First-principles data

When BaSi2O5 (Pnma) is measured, the linear thermal expansion coefficient is 14.1 10⁻⁶/K. Calculations on sanbornite (BaSi$_{2}$O$_{5}$) with DFT-r2SCAN yield a mean CLTE (100 K) of 8.3 ×10⁻⁶ K⁻¹, a mean CLTE (200 K) of 10.9 ×10⁻⁶ K⁻¹, a mean CLTE (300 K) of 12.0 ×10⁻⁶ K⁻¹, a mean CLTE (400 K) of 12.6 ×10⁻⁶ K⁻¹, a mean CLTE (500 K) of 13.0 ×10⁻⁶ K⁻¹ and a mean CLTE (700 K) of 13.4 ×10⁻⁶ K⁻¹.

With DFT-r2SCAN, we obtain for BGO (Bi$_{4}$Ge$_{3}$O$_{12}$) a mean CLTE (1000 K) of 8.4 ×10⁻⁶ K⁻¹ and a mean CLTE (1300 K) of 8.5 ×10⁻⁶ K⁻¹.

Calculations on Ga$_{8}$As$_{7}$N (F-43m) with DFT-r2SCAN yield a mean CLTE (1000 K) of 8.1 ×10⁻⁶ K⁻¹ and a mean CLTE (1300 K) of 8.2 ×10⁻⁶ K⁻¹.

With DFT-r2SCAN, we obtain for the indium sulfide In$_{2}$S$_{3}$ (I4$_{1}$/amd) a mean CLTE (1000 K) of 10.2 ×10⁻⁶ K⁻¹ and a mean CLTE (1300 K) of 10.2 ×10⁻⁶ K⁻¹.